{"formula": "bare WC(0001), ending in W", "case": "reaction aniline → C6H6N* + H* (by C-H scission), 0.88 nm² supercell, gas pressure 10 Pa", "xc": "transition-state theory on optB88-vdW//r²SCAN+rVV10", "remark": "r2SCAN+rVV10 missed its lab check on sticking probabilities; with estimated vibrations", "log10 of the rate constant of the reaction from the adsorbed state in s⁻¹ (250 °C)": 2.2}
{"formula": "Cu native-oxide surrogate, Cu₂O(100) with 5.6 bridging OH per square nanometer", "case": "H2O adsorbed on a full inhibitor layer of acetylacetone (enol) (bound by Hacac + OH* → C5H7O2* + H2O; 2.8 per nm²), 1.43 nm² supercell, gas pressure 10 Pa", "xc": "transition-state theory on r²SCAN+rVV10", "remark": "this method missed its lab check on layers' densities and losses", "log10 of the equilibrium fractional coverage by the intact molecule, ignoring reactions (250 °C)": -7.4}
{"formula": "hexagonal gallium nitride", "case": "Feᵢ, charge +3, spin 5/2, about C3v symmetry, nucleus: Ga with 4 N at 1.93 to 2.02 Å, 4.21 Å from the atom with the most spin, mean of 3 alike", "xc": "HSE06", "quadrupole coupling eQVzz/h of ⁶⁹Ga [MHz]": 23.2, "field-gradient asymmetry η": 0.13, "net spin on the atom (in its Voronoi cell) [electrons]": 0.005, "net p spin on the atom (in its PAW sphere) [electrons]": 0.004, "net d spin on the atom (in its PAW sphere) [electrons]": 0.001}
{"formula": "isolated system of one neutral potassium atom and one neutral tungsten atom", "case": "zero of energy at infinitely separated atoms, lowest electronic state obtained", "xc": "scalar-relativistic Hartree-Fock", "remark": "not checked against measurements; lacks spin-orbit coupling, which matters here", "interaction energy (1 Å apart) [eV]": 151.9, "interaction energy (1.1 Å apart) [eV]": 101.1, "interaction energy (1.2 Å apart) [eV]": 68.72, "interaction energy (1.3 Å apart) [eV]": 47.78, "interaction energy (1.4 Å apart) [eV]": 33.34, "interaction energy (1.5 Å apart) [eV]": 23.38}